First-principles data

clean Ru(0001), reaction C6H15O3Si* → C6H14O3Si + H* at a full inhibitor layer of trimethoxy(propyl)silane (bound by Si(nPr)(OMe)3 → SiC6H15O3* + ½ H2; 1.9 per nm²), 1.57 nm² of surface per supercell by rev-vdW-DF2//r2SCAN+rVV10 (remark: r2SCAN+rVV10 missed its lab check on layers' densities and losses) → activation barrier 0.66 eV, reaction energy before product desorption -0.06 eV, reaction energy including product desorption 1.68 eV, energy cost of desorbing the volatile by-product 1.74 eV
amorphous MoO3 with 4.1 OH per nm² (a model of molybdenum's native oxide), bis(ethylcyclopentadienyl)ruthenium adsorbed on a full inhibitor layer of acetic acid (bound by AcOH + OH* → C2H3O2* + H2O; 4.1 per nm²), less one molecule per cell,, 1.46 nm² cell by r2SCAN+rVV10 (remark: not checked against measurements; a structure isn't fully relaxed; one patch of a glass that a learned potential made; the reference layer relaxed to a lower form) → molecular ΔE_ads (negative for binding) -0.76 eV
bare TiN(100), reaction MoCl5 → MoCl4* + Cl* at a full inhibitor layer of p-toluidine (bound by toluidine → C7H8N* + ½ H2; 5.6 per nm²), less one molecule per cell,, 1.78 nm² cell by optB88-vdW//r2SCAN+rVV10 (remark: not checked against measurements) → reaction energy with the products still adsorbed, referenced to the separated reactants 0.18 eV
chlorinated (1̄11) surface of monoclinic HfO₂ with terminal and bridging Cl coverages of 2.3 and 6.9 nm⁻², respectively, reaction Ru(dmbd)(CO)3 → Ru(dmbd)(CO)2* + CO (Ru(dmbd)(CO)3 = tricarbonyl(2,3-dimethylbutadiene)ruthenium), 1.31 nm² of surface per supercell by HSE06-D3(BJ)//r2SCAN+rVV10 (remark: r2SCAN+rVV10 missed its lab check on barriers; includes the strain of a crowded layer) → energy barrier with respect to the adsorbed state 1.73 eV, energy of the transition state with respect to the separated reactants 0.99 eV